{"formula": "Ba2In3Ge2", "sg": "C2/m", "xc": "r2SCAN", "colour CIELAB (L*)": 82, "colour CIELAB (a*)": -1, "colour CIELAB (b*)": 4, "colour CIELAB (C*)": 4}
{"formula": "Cr2AlSi3", "sg": "P4mm", "xc": "r2SCAN", "colour CIELAB (L*)": 73, "colour CIELAB (a*)": -1, "colour CIELAB (b*)": -1, "colour CIELAB (C*)": 1}
{"formula": "Ca2Zn6Si3", "sg": "P-62m", "xc": "r2SCAN", "colour CIELAB (L*)": 77, "colour CIELAB (a*)": 0.00, "colour CIELAB (b*)": -5, "colour CIELAB (C*)": 5}
{"formula": "Sr2ScAg3Sn4", "sg": "P-4m2", "xc": "r2SCAN", "colour CIELAB (L*)": 75, "colour CIELAB (a*)": 1, "colour CIELAB (b*)": 7, "colour CIELAB (C*)": 7}
{"formula": "ScNi4Ga2Al", "sg": "R-3m", "xc": "r2SCAN", "colour CIELAB (L*)": 75, "colour CIELAB (a*)": -1, "colour CIELAB (b*)": 6, "colour CIELAB (C*)": 6}
{"formula": "MgAg6Zn8", "sg": "R-3", "xc": "r2SCAN", "colour CIELAB (L*)": 89, "colour CIELAB (a*)": 2, "colour CIELAB (b*)": 1, "colour CIELAB (C*)": 2}
{"formula": "AgCoSe2", "sg": "C2/m", "xc": "r2SCAN", "colour CIELAB (L*)": 73, "colour CIELAB (a*)": -3, "colour CIELAB (b*)": 8, "colour CIELAB (C*)": 9}
{"formula": "MgRh2Sn", "sg": "Fm-3m", "xc": "r2SCAN", "colour CIELAB (L*)": 76, "colour CIELAB (a*)": -4, "colour CIELAB (b*)": 8, "colour CIELAB (C*)": 9}
{"formula": "ScTiCu4Al2", "sg": "I41/amd", "xc": "r2SCAN", "colour CIELAB (L*)": 71, "colour CIELAB (a*)": 3, "colour CIELAB (b*)": 5, "colour CIELAB (C*)": 6}
{"formula": "SrZn4Si3", "sg": "P4/mmm", "xc": "r2SCAN", "colour CIELAB (L*)": 79, "colour CIELAB (a*)": 0.00, "colour CIELAB (b*)": -2, "colour CIELAB (C*)": 2}
{"formula": "TiNb2Sn", "sg": "P4/mmm", "xc": "r2SCAN", "colour CIELAB (L*)": 81, "colour CIELAB (a*)": -1, "colour CIELAB (b*)": 1, "colour CIELAB (C*)": 2}
{"formula": "CaCuP", "sg": "P63/mmc", "xc": "r2SCAN", "colour CIELAB (L*)": 75, "colour CIELAB (a*)": 1, "colour CIELAB (b*)": 0.00, "colour CIELAB (C*)": 1}
{"formula": "Dy2NiSn6", "sg": "Cmmm", "xc": "r2SCAN", "colour CIELAB (L*)": 80, "colour CIELAB (a*)": 2, "colour CIELAB (b*)": 3, "colour CIELAB (C*)": 4}
{"formula": "Ca6MgGa5", "sg": "Cmmm", "xc": "r2SCAN", "colour CIELAB (L*)": 79, "colour CIELAB (a*)": 4, "colour CIELAB (b*)": -3, "colour CIELAB (C*)": 5}
{"formula": "Sc6CoAs2", "sg": "P-62m", "xc": "r2SCAN", "colour CIELAB (L*)": 73, "colour CIELAB (a*)": 0.00, "colour CIELAB (b*)": 7, "colour CIELAB (C*)": 7}
{"formula": "CsAmS2", "sg": "R-3m", "xc": "r2SCAN+rVV10", "colour CIELAB (L*)": 52, "colour CIELAB (a*)": -1, "colour CIELAB (b*)": 6, "colour CIELAB (C*)": 6}
{"formula": "Y8Si3Te4S", "sg": "R-3m", "xc": "r2SCAN+rVV10", "colour CIELAB (L*)": 65, "colour CIELAB (a*)": 2, "colour CIELAB (b*)": 3, "colour CIELAB (C*)": 3}
{"formula": "ZrCrP", "sg": "I4/mmm", "xc": "r2SCAN", "colour CIELAB (L*)": 78, "colour CIELAB (a*)": 0.00, "colour CIELAB (b*)": 4, "colour CIELAB (C*)": 4}
{"formula": "Pd4Pt4Bi", "sg": "I4/mmm", "xc": "r2SCAN", "colour CIELAB (L*)": 86, "colour CIELAB (a*)": 1, "colour CIELAB (b*)": 3, "colour CIELAB (C*)": 3}
{"formula": "Zn6Ga8Sn", "sg": "R-3", "xc": "r2SCAN", "colour CIELAB (L*)": 94, "colour CIELAB (a*)": 0.00, "colour CIELAB (b*)": -1, "colour CIELAB (C*)": 1}
{"formula": "Ca3Ni4Cu2", "sg": "C2/m", "xc": "r2SCAN", "colour CIELAB (L*)": 79, "colour CIELAB (a*)": 1, "colour CIELAB (b*)": 3, "colour CIELAB (C*)": 3}
{"formula": "V4Cr5Al", "sg": "P4/mmm", "xc": "r2SCAN", "colour CIELAB (L*)": 77, "colour CIELAB (a*)": -2, "colour CIELAB (b*)": -4, "colour CIELAB (C*)": 4}
{"formula": "FeNi", "sg": "P63/mmc", "xc": "r2SCAN", "colour CIELAB (L*)": 81, "colour CIELAB (a*)": 0.00, "colour CIELAB (b*)": -1, "colour CIELAB (C*)": 1}
{"formula": "TiIr2Cu", "sg": "P4/mmm", "xc": "r2SCAN", "colour CIELAB (L*)": 84, "colour CIELAB (a*)": -2, "colour CIELAB (b*)": -2, "colour CIELAB (C*)": 3}